DFT results

BEEF-vdW on rev-vdW-DF2 geometries run on bare anatase TiO2(101), ordered monolayer of the alcohol C4H10O (R-OH → RO* + H*, R = butyl, H* on a surface anion), 5.17 molecules per nm², 2 per cell (remark: this kind of calculation missed its lab check; such changes were mostly too negative; protons moved, so the layer isn't quite the equation's product) finished: change in work function on coating (the step in the vacuum level, with no band bending) = -2.09 eV
BEEF-vdW on rev-vdW-DF2 geometries run on unmodified tungsten (110), ordered monolayer of the amine C18H39N (R-NH2 → RNH2*, R = octadecyl), 4.72 molecules per nm², 1 per cell (remark: this kind of calculation missed its lab check; such changes were mostly too negative) finished: change in work function on coating = -2.92 eV
optB88-vdW on rev-vdW-DF2 geometries run on unmodified copper (111), ordered monolayer of the thiol C10H5F17S (R-SH → RS* + ½ H2, R = 1H,1H,2H,2H-perfluorodecyl), 3.64 molecules per nm², 2 per cell (remark: this kind of calculation missed its lab check; without the metal adatoms that real thiolates bind; such changes were mostly too negative; noisy by about 0.05 eV) finished: change in work function on coating = 0.23 eV
rev-vdW-DF2 run on bare α-Al₂O₃(0001) slab, ordered monolayer of the thiol C2H6S (R-SH → RS* + H*, R = ethyl, H* on a surface anion), 2.56 molecules per nm², 1 per cell (remark: this kind of calculation missed its lab check; such changes were mostly too negative) finished: change in work function on coating (the step in the vacuum level, with no band bending) = 1.26 eV
optB88-vdW on rev-vdW-DF2 geometries run on unmodified ruthenium (0001), ordered monolayer of the carboxylic acid C12H24O2 (R-COOH → RCOO* + ½ H2, R = undecyl), 5.29 molecules per nm², 1 per cell (remark: this kind of calculation missed its lab check; such changes were mostly too negative; noisy by about 0.05 eV) finished: change in work function on coating = -1.76 eV
optB88-vdW on rev-vdW-DF2 geometries run on pristine (1̄11) facet of monoclinic-phase ZrO₂, ordered monolayer of the alcohol C18H38O (R-OH → RO* + H*, R = octadecyl, H* on a surface anion), 4.51 molecules per nm², 2 per cell (remark: this kind of calculation missed its lab check; such changes were mostly too negative; protons moved, so the layer isn't quite the equation's product) finished: change in work function on coating (the step in the vacuum level, with no band bending) = -1.25 eV
BEEF-vdW on rev-vdW-DF2 geometries run on pristine (001) facet of monoclinic-phase WO₃, ordered monolayer of the thiol C11H22S (R-SH → RS* + H*, R = undec-10-enyl, H* on a surface anion), 3.69 molecules per nm², 2 per cell (remark: this kind of calculation missed its lab check; such changes were mostly too negative; protons moved, so the layer isn't quite the equation's product) finished: change in work function on coating (the step in the vacuum level, with no band bending) = -1.69 eV
rev-vdW-DF2 run on clean (111) facet of Cu₂O, ordered monolayer of the carboxylic acid C3H6O2 (R-COOH → RCOO* + H*, R = ethyl, H* on a surface anion), 4.84 molecules per nm², 3 per cell (remark: this kind of calculation missed its lab check; such changes were mostly too negative; a non-stoichiometric surface may be more stable; not every molecule is bonded to the surface; protons moved, so the layer isn't quite the equation's product; includes a rearrangement of the surface) finished: change in work function on coating (the step in the vacuum level, with no band bending) = -1.17 eV
rev-vdW-DF2 run on β-Si₃N₄(0001) with surface densities of 6.0 nm⁻² for OH and 6.0 nm⁻² for NH, ordered monolayer of the silanetriol C4H12O3Si (O-H* + R-Si(OH)3 → O-Si(OH)2R* + H2O, R = butyl), 4 molecules per nm², 2 per cell (remark: this kind of calculation missed its lab check; such changes were mostly too negative; the silanes aren't cross-linked) finished: change in work function on coating (the step in the vacuum level, with no band bending) = -1.65 eV
rev-vdW-DF2 run on bare Ag(111), ordered monolayer of the carboxylic acid C9H18O2 (R-COOH → RCOO* + ½ H2, R = octyl), 4.63 molecules per nm², 1 per cell (remark: this kind of calculation missed its lab check; such changes were mostly too negative) finished: change in work function on coating = -0.49 eV
BEEF-vdW on rev-vdW-DF2 geometries run on bare Mo(110), ordered monolayer of the phosphonic acid C12H24F3O3P (R-PO(OH)2 → RPO3H* + ½ H2, R = 12,12,12-trifluorododecyl), 4.09 molecules per nm², 2 per cell (remark: this kind of calculation missed its lab check; such changes were mostly too negative) finished: change in work function on coating = -0.36 eV
optB88-vdW on rev-vdW-DF2 geometries run on (0001) plane of low quartz (α-SiO₂) with a silanol number of 9.7 OH/nm² (all geminal), ordered monolayer of the aminosilane C15H35NOSi (O-H* + R-SiMe2(NMe2) → O-SiMe2R* + HNMe2, R = 11-hydroxyundecyl), 2.44 molecules per nm², 2 per cell (remark: this kind of calculation missed its lab check; such changes were mostly too negative) finished: change in work function on coating (the step in the vacuum level, with no band bending) = -1.26 eV
optB88-vdW on rev-vdW-DF2 geometries run on unmodified gold (111), ordered monolayer of the carboxylic acid C19H38O2 (R-COOH → RCOO* + ½ H2, R = octadecyl), 4.58 molecules per nm², 1 per cell (remark: this kind of calculation missed its lab check; such changes were mostly too negative; noisy by about 0.05 eV; without the herringbone reconstruction) finished: change in work function on coating = -0.83 eV
rev-vdW-DF2 run on pristine (001) facet of monoclinic-phase HfO₂, ordered monolayer of the phosphonic acid C8H19O3P (R-PO(OH)2 → RPO3H* + H*, R = octyl, H* on a surface anion), 2.53 molecules per nm², 2 per cell (remark: this kind of calculation missed its lab check; such changes were mostly too negative; protons moved, so the layer isn't quite the equation's product; includes a rearrangement of the surface) finished: change in work function on coating (the step in the vacuum level, with no band bending) = -2.09 eV
optB88-vdW on rev-vdW-DF2 geometries run on unmodified cobalt (0001), ordered monolayer of the phosphonic acid C11H25O4P (R-PO(OH)2 → RPO3H* + ½ H2, R = 11-hydroxyundecyl), 4.76 molecules per nm², 1 per cell (remark: this kind of calculation missed its lab check; such changes were mostly too negative; noisy by about 0.05 eV) finished: change in work function on coating = -1.22 eV
optB88-vdW on rev-vdW-DF2 geometries run on clean (100) facet of TiN, ordered monolayer of the phosphonic acid C12H27O3P (R-PO(OH)2 → RPO3H* + ½ H2, R = dodecyl), 3.2 molecules per nm², 2 per cell (remark: this kind of calculation missed its lab check; such changes were mostly too negative; noisy by about 0.05 eV) finished: change in work function on coating = 0.36 eV
rev-vdW-DF2 run on unmodified rhodium (111), ordered monolayer of the thiol C4H10S (R-SH → RS* + ½ H2, R = butyl), 4.6 molecules per nm², 2 per cell (remark: this kind of calculation missed its lab check; such changes were mostly too negative) finished: change in work function on coating = -1.74 eV